Computed values

Calculations on ordered Mg0.25Cd0.25Zn0.5S (space group P3m1, no. 156) with revPBE yield a hole mass (harmonic mean over directions) of 0.551 m_e.
Calculations on Mg3Cd2ZnO6 (space group C2/m, no. 12) with AM05 yield a hole mass (harmonic mean over directions) of 1.473 m_e.